Simulation summary

According to rVV10, Cl substituting for Br (next to 3 Mn) in MnFeBr4 (space group R-3m) (1 in 16) (remark: doubtful) has a substitution energy of -0.34 eV.
At the HSE06 level, As_{B} in w-BN (1 in 36) (remark: doubtful: this method may have relaxed the cell to another structure than the given one) shows a substitution energy of 12.51 eV.
According to HSE06, Cd substituting for Sr (8-fold site) in SrHfO3 (space group Cmcm) (1 in 8) (remark: doubtful: the cell's symmetry or starting geometry may have kept it from a lower structure) has a substitution energy of 4.97 eV.
According to r2SCAN, Te_{P} in GaAlPAs (space group P3m1, no. 156) (1 in 9) (remark: doubtful) has a substitution energy of 1.53 eV.
According to LDA, Zn_{Cu} in beta-CuCNS (space group P63mc, no. 186) (1 in 8) (remark: doubtful: it includes the strain energy of another functional's geometry) has a substitution energy of 1.42 eV.
According to r2SCAN+D3(BJ), C substituting for S in cinnabar (HgS) (space group P3221) (1 in 12) has a substitution energy of 5.90 eV.
According to PET-OMat-S (machine-learned potential), Zr_{La} in calcium lanthanum cobalt germanide CaLaCo4Ge4 (space group P4/mmm, no. 123) (1 in 4) has a substitution energy of 0.92 eV.
According to r2SCAN+SOC, Nb substituting for W in WMoPd4 (space group P4/mmm) (1 in 9) (remark: doubtful: it includes the strain energy of another functional's geometry) has a substitution energy of -1.03 eV.
At the r2SCAN level, Cu_{Au} in intermetallic BaAu2Sn (space group R-3m, no. 166) (1 in 16) shows a substitution energy of 0.66 eV.
According to PBEsol, Ga_{Sn} in intermetallic Ca3Pd4Sn2 (space group C2/m, no. 12) (1 in 8) has a substitution energy of 0.16 eV.
According to PBEsol, Ca_{Cu} in roquesite (CuInS2) (1 in 8) has a substitution energy of -1.69 eV.
According to TM, Pt_{Pd} (next to 2 Al, 7 Pd and 4 Sc) in intermetallic Sc2Pd5Al (space group Pbam, no. 55) (1 in 20) (remark: doubtful: it includes the strain energy of another functional's geometry) has a substitution energy of -0.46 eV.